the reaction Mo(PhEt)2* → Mo(PhEt)* + PhEt* on Mo(110) precovered with 9.1 H per nm², 1.75 nm² cell, PhEt: ethylbenzene
functional: rev-vdW-DF2
remark: this method missed its lab check on clean surfaces' barriers; the path may rise further; any barrier to entering the layer is left out; only an estimate, as no saddle converged
energy of the transition state relative to the gas-phase reactant: -0.67 eV

surface reaction H2O_ads → OH_ads + H_ads on Rh(111) with 7.9 × 10¹⁴ cm⁻² of preadsorbed O, A = 1.01 nm²
functional: RPBE//rev-vdW-DF2
remark: the barrier may be too high, as the path starts above the reactants' lowest state; the layer rearranges into a higher form than its reference, and a lower one may exist; the search may have missed a lower arrangement of the layer
energy of the transition state relative to the gas-phase reactant: 2.15 eV
energy of the transition state less that on the clean surface, both relative to the gas: 1.22 eV

the reaction Ru(C2H5)Cp(CO)2* → Ru(C2H4)Cp(CO)2* + H* on Ru(0001) precovered with 3.8 NH per nm², 1.59 nm² cell
functional: RPBE//rev-vdW-DF2
energy of the transition state relative to the gas-phase reactant: 1.38 eV
energy of the transition state less that on the clean surface, both relative to the gas: 0.74 eV